Calculated properties

FePdSb$_4$ (001) (space group P2$_1$/c, No. 14) (6.4 Å film) was studied in DFT (PBEsol), where its surface energy equals 0.6 J/m².

Bi3AsTe3 (space group P21/m) was studied in MVS, where its mean electron effective mass equals 0.37 electron masses.